Computed values

Crystal & Space group & System & experiment & Functional & Result \\
\hline
TlIn$_3$I$_3$Br & Pm & - & - & r²SCAN+rVV10 & enthalpy of formation -0.62 eV per atom \\
Li$_4$(CN$_2$)F$_2$ & C2/m & - & - & DFT-HSE06 & electronic contribution to the dielectric constant 2.29; lowest zone-center optical phonon frequency 152 cm^-1; ω$_{max}$(Γ) with LO–TO splitting 2205 cm^-1 \\
CaAl$_2$B$_6$ & Pbam & - & - & DFT-r2SCAN & magnetic moment per atom 0.00 Bohr magnetons per atom \\
K$_2$OsO$_2$(OH)$_4$ & I4/mmm & - & - & a symmetry test for polarity (on r²SCAN+rVV10's structure) & intrinsic coercive field 0.0 MV/cm \\
Eu$_2$CuO$_4$ & I4/mmm & - & - & DFT-r2SCAN & crystal density 7.95 g/cm^3; decomposition energy (negative if stable) -19 meV per atom; E$_{coh}$ per atom 5.28 eV per atom \\
LiMgAgZn & F$\bar{4}$3m & - & - & phonons alone in r²SCAN, at 300 K & r2SCAN electron mean free path at 300 K 16.1 nm \\
cesium metaniobate & C2/m & - & - & DFT-r2SCAN & computed band gap E$_g$ 3.83 eV \\
Rb2Na4Zn2O5 & C2/m & - & - & DFT-r2SCAN & crystal density 3.58 g/cm^3; decomposition energy (negative if stable) 98 meV per atom; E$_{coh}$ per atom 3.14 eV per atom \\
NaReN$_2$ & P6$_3$/mmc & temperature: 300 & - & Boltzmann equation in PET-MAD, on a structure that the potential relaxed and DFT didn't & Tr(κ$_L$)/3 at 300 K (BTE, ML interatomic potential) 73.17 W/mK; MLIP-BTE lattice thermal conductivity κ$_L$ in the best-conducting direction at 300 K 104.22 W/mK; MLIP-BTE phonon thermal conductivity at 300 K, minimised over all directions 11.05 W/mK; ratio of maximum to minimum directional lattice thermal conductivity at 300 K from the Boltzmann transport equation with a machine learning interatomic potential 9.43; κ$_L$,avg (300 K, isotopically pure, BTE, MLIP) 75.84 W/mK; average phonon broadening relative to mode frequency at 300 K from the BTE with a machine-learning force field 0.6 % \\
α-RuP4 & P21/c & - & band gap = 0.38 eV (r, CdP4 type, powder, 300 to 500 K, thermal gap, twice the resistivity activation energy, resistivity vs temperature) & DFT-r2SCAN & computed band gap E$_g$ 0.95 eV \\
WSi2N4 & P63/mmc & - & - & DFT-r2SCAN & enthalpy of formation -1.11 eV per atom \\
Cs$_2$Ag$_3$Cl & P$\bar{3}$m1 & wavelength: 633, thickness: 10 & - & r²SCAN, from the optical spectrum & plasma frequency of the conduction electrons 4.33 eV \\
Sr$_2$InN & Cmcm & - & - & DFT-r2SCAN & magnetic moment per atom 0.00 Bohr magnetons per atom \\
Ga$_4$Se$_3$S & P3m1 & - & - & vdW-DF-cx & enthalpy of formation -0.57 eV per atom \\
HfCdBi & P4/nmm & - & - & isotropic Eliashberg theory in PBEsol & superconducting critical temperature T$_c$ from the isotropic Eliashberg equations 0.0 K \\
phenakite-type beryllium phosphorus nitride & - & - & - & DFT-r2SCAN & crystal density 3.25 g/cm^3; decomposition energy (negative if stable) -111 meV per atom; E$_{coh}$ per atom 5.10 eV per atom \\